Simulation summary

PET-MAD-S 1.6 (machine-learned potential) run on PdNiGe2 [P21/m], -1.2% uniaxial strain along [001] finished: energy relative to the unstrained cell = 0.769 meV/atom, uniaxial stress, positive in tension = -1.319 GPa